DFT results

Task: estimate the rev-vdW-DF2 result for the dissociation step SiBrN(CH$_3$)$_2$(a) → N(CH$_3$)$_2$(a) + SiBr(a) on the Si-terminated (10$\bar{1}$1) slab of hexagonal MoSi$_2$ (remark: not checked against measurements).
Answer: ΔE$_{rxn}$ (species adsorbed separately) -0.02 eV

Q: What does RPBE//rev-vdW-DF2 give for the bond-breaking step that turns adsorbed CH$_3$CH(CH$_3$)O into adsorbed CH$_3$C(CH$_3$)O plus hydrogen adatom on N/Ti-terminated TiN(100) (remark: not checked against measurements)?
A: The ΔE$_{rxn}$ (species adsorbed separately) is 1.56 eV.

Q: What does rev-vdW-DF2 give for Al(CH$_3$)$_3$Cl(a) → Al(CH$_3$)$_2$Cl(a) + CH$_3$(a) on the rhodium (211) surface (remark: this method puts whole depositions too far uphill; a pose with a barely broken bond is lower)?
A: The ΔE$_{rxn}$ (species adsorbed separately) is -1.68 eV.

Task: estimate the optB88-vdW//r2SCAN+rVV10 result for the reaction O-H* + Al(iBu)3 → O-Al(iBu)2* + isobutane (Al(iBu)3 = triisobutylaluminium) on amorphous SiO$_2$ film surface with an areal OH density of 4.1/nm² (lateral cell area: 1.45 nm²) (remark: not checked against measurements; one patch of a glass that a learned potential made; the reference surface relaxed to a lower form; the slab has a lower form).
Answer: reaction energy to the adsorbed products, relative to the separated reactants -3.20 eV, ΔE$_{rxn}$ (separated reactants → separated products) -2.78 eV, overall reaction energy, separated reactants to separated products (annealed surface) -2.92 eV and gaseous product desorption energy 0.43 eV

Task: estimate the optB88-vdW//rev-vdW-DF2 result for the reaction Ru(C6H6)(chd)* → Ru(cyclo[CH2CHCHCHCHCH])(C6H6)* + H* on Ru(10-15) (chd: 1,3-cyclohexadiene) (remark: this method puts whole depositions too far uphill).
Answer: ΔE$_{rxn}$ (species adsorbed separately) -2.14 eV

Q: What does rev-vdW-DF2 give for the elementary step SiCl$_2$SiCl$_3$* + * → SiCl$_3$* + SiCl$_2$* on Si-terminated NbSi$_2$(10$\bar{1}$2) (remark: not checked against measurements)?
A: The ΔE$_{rxn}$ (species adsorbed separately) is -0.38 eV.

Task: estimate the rev-vdW-DF2//r2SCAN+rVV10 result for the etch step (*Ge)(*Si)(*SiH)SiH + HCl(g) → (*Ge)(*SiH)SiHCl + *SiH (HCl breaking the Si-Si back bond; Ge in place of one of the site's Si neighbours) on H-terminated Si(100)-(2×1), one H per dimer atom (lateral cell area of 1.18 nm²) (remark: not checked against measurements; other bonds change too).
Answer: ΔE from the separated reactants to the product -0.23 eV

Q: What does RPBE//rev-vdW-DF2 give for the elementary step CHC* + * → C2* + H* on Al$_3$Ta(110) with Al termination (remark: not checked against measurements)?
A: The ΔE$_{rxn}$ (species adsorbed separately) is 0.83 eV.

Task: estimate the RPBE//rev-vdW-DF2 result for the reaction SiHN(CH3)2* → N(CH3)2* + SiH* on Mo(111) (remark: not checked against measurements).
Answer: ΔE$_{rxn}$ (species adsorbed separately) -0.07 eV

Task: estimate the r2SCAN+rVV10//rev-vdW-DF2 result for the reaction cyclo[CH(SiH)CHCHCHCH]* → cyclo[CH(Si)CHCHCHCH]* + H* on Sc/Si-terminated ScSi(010) (axes c < a < b) (remark: not checked against measurements; the program warned about an electronic state).
Answer: ΔE$_{rxn}$ (species adsorbed separately) -0.17 eV

Q: What does r2SCAN+rVV10//rev-vdW-DF2 give for the reaction WO((CH3)3CN)* → W((CH3)3CN)* + O* on W(110) (remark: this method puts whole depositions too far uphill; a bond is so stretched that an adsorbate may be little more than its pieces; a ligand is bound by another atom than usual)?
A: The ΔE$_{rxn}$ (species adsorbed separately) is -0.53 eV.

Task: estimate the r2SCAN+rVV10//rev-vdW-DF2 result for the elementary step Ta(CH$_3$)$_2$Cl* + * → Ta(CH$_3$)Cl* + CH$_3$* on Si-terminated TaSi$_2$(10$\bar{1}$2) (remark: this method puts whole depositions too far uphill; the surface itself rearranges).
Answer: ΔE$_{rxn}$ (species adsorbed separately) -0.64 eV

Q: What does RPBE//rev-vdW-DF2 give for the reaction CNH2* → CNH* + H* on Si/Ti-terminated Ti5Si3(0001) (remark: not checked against measurements; its magnetic state may differ from rev-vdW-DF2's; the program warned about an electronic state)?
A: The ΔE$_{rxn}$ (species adsorbed separately) is -1.21 eV.

Q: What does optB88-vdW//rev-vdW-DF2 give for the dissociation of adsorbed SiHCl into adsorbed SiCl and H on Cu(111) (remark: not checked against measurements)?
A: The ΔE$_{rxn}$ (species adsorbed separately) is -0.05 eV.

Q: What does r2SCAN+rVV10 give for the reaction Ru(tmm)(CO)3 → Ru(tmm)(CO)2* + CO* (Ru(tmm)(CO)3 = tricarbonyl(trimethylenemethane)ruthenium) at a full inhibitor layer of trimethoxy(propyl)silane (bound by Si(nPr)(OMe)3 → SiC6H15O3* + ½ H2; 1.8 per nm²) on pristine Pt(111) (lateral cell area: 1.67 nm²) (remark: not checked against measurements; the inhibitors move aside, over an unknown barrier)?
A: The reaction energy to the adsorbed products, relative to the separated reactants is -0.97 eV.

Q: What does RPBE//rev-vdW-DF2 give for Al(N(CH$_3$)$_2$)F$_2$* decomposition to Al(N(CH$_3$)$_2$)F* + F* over the Al/Co-terminated (110) surface of CoAl (remark: this method puts whole depositions too far uphill)?
A: The ΔE$_{rxn}$ (species adsorbed separately) is 0.63 eV.

Q: What does r2SCAN+rVV10 give for the reaction Si-N + H2S → Si-SH + H-N of one molecule with one Si-N bond in amorphous phase of Si$_3$N$_4$ (one bond chosen as representative, 1.81 Å long, coordination 4 N at the attacked Si and 3 Si at the leaving N, angles to the bond at that N 114° and 125°) (remark: this method missed its lab check on reaction energies; a learned potential made the glass; other bonds change too)?
A: The energy of the product minus that of the free molecule plus the empty glass is 3.91 eV.

Q: What does HSE06-D3(BJ)//r2SCAN+rVV10 give for the reaction O-H* + RuCp2 → O-Ru(C5H5)* + CpH (RuCp2 = bis(cyclopentadienyl)ruthenium) on amorphous WO$_3$ with 4.1 × 10¹⁴ OH/cm² (model of W native oxide) (lateral cell area: 1.46 nm²) (remark: not checked against measurements; one patch of a glass that a learned potential made; other bonds change too)?
A: The ΔE$_{rxn}$ (separated reactants → separated products) is 0.71 eV and the gaseous product desorption energy is 0.69 eV.

Q: What does optB88-vdW//rev-vdW-DF2 give for the reaction SiH3SiH* → SiH3* + SiH* on Ni-terminated δ-Ni2Si(100) (axes b < a < c) (remark: not checked against measurements)?
A: The ΔE$_{rxn}$ (species adsorbed separately) is -0.54 eV.

Q: What does RPBE//rev-vdW-DF2 give for the formation of C$_2$H$_5$* and H* from C$_2$H$_6$* on the Mo/N-terminated β-Mo$_2$N(001) slab (remark: not checked against measurements)?
A: The ΔE$_{rxn}$ (species adsorbed separately) is 0.23 eV.

Task: estimate the optB88-vdW//rev-vdW-DF2 result for the reaction of adsorbed NH$_3$ with adsorbed Cl to give adsorbed NH$_2$ and HCl on silicon-terminated IrSi(011) (lattice constants b < a < c) (remark: not checked against measurements).
Answer: ΔE$_{rxn}$ (species adsorbed separately) 1.29 eV

Q: What does rev-vdW-DF2 on r2SCAN+rVV10 geometries give for the reaction B-O + HF → B-F + H-O of one molecule with one B-O bond in Si$_{30}$B$_8$O$_{72}$ model of borosilicate glass with four B for every 15 Si (at a single typical bond 1.36 Å long, where the attacked boron has 3 B–O bonds and the leaving oxygen has 1 O–B and 1 O–Si bonds 143° apart) (remark: the same calculation in r2SCAN+rVV10 missed its lab check on reaction energies; the glass is a bond-switching model)?
A: The energy of the product minus that of the free molecule plus the empty glass is -0.22 eV.

Q: What does r2SCAN+rVV10 give for the reaction 2 P (top layer) → P2(g) + a dimer vacancy (desorption of a group V dimer) at the two atoms of one dimer (bare P and bare P) on clean Si(001)-2×1, strained by +3.0% in its plane, with its top layer of P (2.51 nm² slab cell) (remark: not checked against measurements; for the first to leave a perfect terrace)?
A: The E$_{rxn}$ to fully separated products is 5.12 eV.

Q: What does r2SCAN+rVV10 give for the reaction B-C + HF → B-F + H-C of one molecule with one B-C bond in SiBCN glass (H atomic fraction 8%, model stoichiometry Si$_{28}$B$_{24}$N$_{54}$C$_8$H$_{10}$) (single representative site, B-C length 1.57 Å, attacked B coordination 2 N + 1 C, leaving C coordination 2 B + 2 Si, angles at C of 108, 113 and 114 deg to the bond) (remark: this method missed its lab check on reaction energies; the glass is a bond-switching model; this glass's gap and easiest reactions may be those of defects; the molecule splits at another bond first)?
A: The energy of the product minus that of the free molecule plus the empty glass is -1.05 eV.

Task: estimate the RPBE//rev-vdW-DF2 result for the reaction CHC* → CH* + C* on Si-terminated C54-TiSi$_2$(111) (remark: not checked against measurements; the surface itself rearranges).
Answer: ΔE$_{rxn}$ (species adsorbed separately) -0.24 eV

Q: What does rev-vdW-DF2 on r2SCAN+rVV10 geometries give for the reaction Al-O + H2O → Al-OH + H-O of one molecule with one Al-O bond in amorphous phase of MgAl$_2$O$_4$ (one scissile bond (1.84 Å, chosen for a low TS), attacked Al center bound to 5 O, leaving-group O to 2 Al and 1 Mg at 94° and 141° to the scissile bond) (remark: the same calculation in r2SCAN+rVV10 missed its lab check on reaction energies; a learned potential made the glass; other bonds change too; the search is unsure in glasses with a metal)?
A: The energy of the product minus that of the free molecule plus the empty glass is -0.51 eV.

Task: estimate the r2SCAN+rVV10//rev-vdW-DF2 result for the reaction Ir(CH2CHCHCH2)(Cp)* → Ir(CH2CHCCH2)(Cp)* + H* on Ir(211) (remark: this method puts whole depositions too far uphill).
Answer: ΔE$_{rxn}$ (species adsorbed separately) -1.39 eV

Q: What does RPBE//rev-vdW-DF2 give for bond scission in HN(CH$_3$)$_2$* yielding N(CH$_3$)$_2$* + H* on Si-terminated TiSi(210) (axes chosen so that b < c < a) (remark: not checked against measurements)?
A: The ΔE$_{rxn}$ (species adsorbed separately) is 0.58 eV.

Task: estimate the HSE06-D3(BJ)//r2SCAN+rVV10 result for the reaction AsH3(g) → AsH2* + H* (dissociative adsorption; AsH2 goes to the Ga atom and H to the Si atom) at the two atoms of one dimer (bare Si and bare Ga) on clean Si(001)-(2×1) (2.36 nm² slab cell) (remark: not checked against measurements).
Answer: ΔE$_{rxn}$ from the separated reactants to the product -1.81 eV

Task: estimate the optB88-vdW//rev-vdW-DF2 result for H$_2$O* + O* → 2 OH* on the Co(0001) surface (remark: not checked against measurements).
Answer: ΔE$_{rxn}$ (species adsorbed separately) -0.37 eV

Task: estimate the rev-vdW-DF2//r2SCAN+rVV10 result for the reaction O-H* + Hf(NMe2)4 → O-Hf(NMe2)3* + HNMe2 (Hf(NMe2)4 = tetrakis(dimethylamido)hafnium) at a full inhibitor layer of (dimethylamino)trimethylsilane (bound by SiMe3(NMe2) + H* → SiC3H9* + C2H7N; 2.5 per nm²), less one molecule per cell, on amorphous HfO$_2$ film surface with an areal OH density of 6.7/nm² (lateral cell area: 1.19 nm²) (remark: not checked against measurements; one patch of a glass that a learned potential made).
Answer: reaction energy to the adsorbed products, relative to the separated reactants -1.00 eV and ΔE$_{rxn}$ (separated reactants → separated products) -1.15 eV

Task: estimate the r2SCAN+rVV10//rev-vdW-DF2 result for the CH$_2$C(CH)CH_ads → CH$_2$C(C)CH_ads + H_ads step on the Ru/Si-terminated surface of CsCl-type RuSi(110) (remark: not checked against measurements).
Answer: ΔE$_{rxn}$ (species adsorbed separately) 0.42 eV